Calculated properties

crystal  case  method  remark  result
H/Si(100)-(2×1) (1 ML, one H per dimer atom)  C atom (in a molecule with no bond to the surface; bonded to 3 H and N; one of 10 alike) of intact adsorbed Ta(NMe2)5, adsorbed at a surface density of 0.85 × 10¹⁴ per cm²  r²SCAN+rVV10  -  minimum bond distance r_min(C–H) 1.09 angstrom; longest C–H bond 1.10 angstrom; C-N bond distance 1.45 angstrom; vertical position with respect to the top non-H surface atom prior to adsorption 4.2 angstrom
α-cristobalite SiO₂(101) surface with 4.9 single silanol groups per nm²  C atom (in CH3AlClO3; bonded to 2 H, O and Al) of the adsorbed product of the step O-AlMeCl* + O3 → O-AlCl(CH2-OOOH)* (earlier: AlMe2Cl monomer binds at O-H and loses Me as CH4), adsorbed at a surface density of 0.61 × 10¹⁴ per cm²  r²SCAN+rVV10  the product may have lower forms  minimum bond distance r_min(C–H) 1.09 angstrom; longest C–H bond 1.10 angstrom; C-O bond distance 1.46 angstrom; C-Al bond distance 2.00 angstrom; vertical position with respect to the top non-H surface atom prior to adsorption 2.1 angstrom
buckled-dimer Si₀.₅Ge₀.₅(100)p(2×2) surface without adsorbates  C atom (in C9H17HfN2; bonded to 3 H and N; one of 4 alike) of reacted HfCp(NMe2)3 (split into C9H17HfN2 (on Ge) and C2H6N (on Si)), adsorbed at a surface density of 0.82 × 10¹⁴ per cm²  r²SCAN+rVV10  one random arrangement of the alloy; other products may be lower  minimum bond distance r_min(C–H) 1.09 angstrom; longest C–H bond 1.10 angstrom; C-N bond distance 1.44 angstrom; vertical position with respect to the top non-H surface atom prior to adsorption 4.7 angstrom
clean (110) surface of tungsten  C atom (bonded to 3 H and C; C-C 1.53 Å; one of 2 alike) of intact adsorbed AlEt3, adsorbed at a surface density of 0.88 × 10¹⁴ per cm²  r²SCAN+rVV10  at best metastable, as a reacted form is lower  minimum bond distance r_min(C–H) 1.09 angstrom; longest C–H bond 1.10 angstrom; vertical position with respect to the top non-H surface atom prior to adsorption 3.6 angstrom
clean (0001) surface of β-Si₃N₄  C atom (in C6H17N2Si; bonded to 2 H and Si, and to Si of the surface) of reacted SiMe2(NMe2)2 (split into C6H17N2Si (on N and Si) and H (on N)), adsorbed at a surface density of 0.67 × 10¹⁴ per cm²  r²SCAN+rVV10  the surface is metastable, as it has a lower form; other products may be lower  minimum bond distance r_min(C–H) 1.09 angstrom; longest C–H bond 1.10 angstrom; C-Si bond distance 1.96 angstrom; C(adsorbate)-Si(surface) bond distance 1.89 angstrom; vertical position with respect to the top non-H surface atom prior to adsorption 1.2 angstrom
hydroxylated α-Al₂O₃(0001) slab carrying 15.3 bridging OH groups per square nanometer of surface  C atom (in a molecule with no bond to the surface; bonded to 3 H and Hf) of intact adsorbed Hf(MeCp)2Me(OMe), adsorbed at a surface density of 0.73 × 10¹⁴ per cm²  r²SCAN+rVV10  -  minimum bond distance r_min(C–H) 1.09 angstrom; longest C–H bond 1.10 angstrom; C-Hf bond distance 2.25 angstrom; vertical position with respect to the top non-H surface atom prior to adsorption 6.0 angstrom
bare AlN(10-10)  C atom (bonded to 3 H and Pt; C-Pt 2.07 Å) of adsorbed Pt(MeCp)Me3 (with a ligand detached from its metal), coverage 1.08 per nm²  r²SCAN+rVV10  partly dissociated, with a bond stretched by over 18%  minimum bond distance r_min(C–H) 1.09 angstrom; longest C–H bond 1.11 angstrom; vertical position with respect to the top non-H surface atom prior to adsorption 2.1 angstrom
surface-hydroxylated m-ZrO₂(1̄11) (4.5 OH_br/nm²)  C atom (in C4H11N2Zr; bonded to 3 H and N; one of 3 alike) of the adsorbed product of the step O-Zr(NMe2)3* → O-Zr(NMe2)(NMeCH2)* + HNMe2 (earlier: Zr(NMe2)4 binds at O-H and loses NMe2 as HNMe2), adsorbed at a surface density of 0.75 × 10¹⁴ per cm²  r²SCAN+rVV10  the product may have lower forms  minimum bond distance r_min(C–H) 1.09 angstrom; longest C–H bond 1.10 angstrom; C-N bond distance 1.46 angstrom; vertical position with respect to the top non-H surface atom prior to adsorption 1.6 angstrom